Simulation summary

pristine W(110), dichlorobis(cyclopentadienyl)hafnium adsorbed on a full inhibitor layer of bis(dimethylamino)dimethylsilane (bound by SiMe2(NMe2)2 → SiC4H12N* + C2H6N*; 1.3 per nm²), less one molecule per cell,, cell footprint 1.48 nm² / r2SCAN+rVV10 / nearest-neighbour distance from the molecule's C to surface W: 2.14 Å / precursor Hf height above the top non-hydrogen atom of the undisturbed layer: 0.8 Å / Bader charge of the adsorbate: -1.28 e